At the GGA-PBEsol level, the neutral Cu vacancy (VCu) (next to 3 Ag and 9 Cu) in Ag₂Cu₇ in C2/m (silver-rich, 27 atoms/cell) shows a formation enthalpy of 1.22 eV. At the GGA-PBEsol level, Ir substituting for Al in C11b Cr2Al in I4/mmm (1 in 9) shows an electronic density of states near the Fermi level (within about 0.4 eV) of 0.856 states/eV per atom. At the BEEF-vdW level, S substituting for P (site 1 of 2) in In2NP in P3m1 (1 in 8) shows a ΔE_sub of -1.08 eV. According to GGA-PBEsol, InBiSe₂ in Cm has a volume of 28.2 Å³ per atom. According to HISS, CsFeGaF₆ in P312 has an electron effective mass m* of 0.55 m_0. According to r²SCAN, MgAl₂Se₄ in P4̄2m has a calculated largest Eg near the Fermi energy of 2.677 eV and a calculated gap between the highest occupied and lowest unoccupied levels of 2.677 eV. According to PET-OMat-S (machine-learned potential), Ba₂UNiO₆ in Fm3̄m has a bulk modulus B of 111 GPa. According to vdW-DF-cx, an Al substitutional on B (AlB) in Ag₂B₂MnO₆ in R3̄ (1 of 8 replaced) has a net magnetic moment of the simulation cell (spin only) of 12 Bohr magnetons and a largest single-site spin moment (m_max) of 2.698 Bohr magnetons. At the PET-OMat-S (machine-learned potential) level, a neutral Li interstitial in Sr2BeP2 in Cmc21 (30-atom cell, from the pure elements) shows a formation enthalpy of 0.08 eV. At the r²SCAN level, a (101̄0) slab of MnCu₄In in P6₃mc (film 8.4 angstroms in thickness) shows a surface formation energy of 1.42 J m-2. At the r²SCAN level, a neutral In-on-La antisite in La2NiIn10 in I4/mmm (26-atom cell, from the pure elements) (remark: doubtful) shows a formation enthalpy of 2.34 eV. According to GGA-PBEsol, a neutral O vacancy (next to 1 Fe and 1 Ta) in K3Ta2FeO9 in P-3m1 (30-atom cell, from the pure elements) has a formation enthalpy of 1.45 eV. According to r²SCAN, MgFeO₂ in P4/mmm has a calculated energy band gap of 0.00 eV. At the HSE level, I substituting for Po in K3TaSe2Po2 in Fmm2 (1 in 8) shows a cell parameter a of 11.23 Å, a lattice parameter b of 12.55 Å, a unit-cell edge length c of 8.767 Å, a mean shortest interatomic distance from the doping site of 2.791 Å and a relative change in volume per atom of -0.070 %. According to GGA-PBEsol, the neutral Pt vacancy (VPt) (4-fold site) in Ca₂TiPt₃Si₄ in P4̄m2 (30-atom supercell, elemental reference states) has a formation enthalpy of 3.77 eV. At the HSE level, the (100) surface of K2LiScCl6 in I4/m (6.9 Å film) shows a surface formation energy of 0.19 J m-2.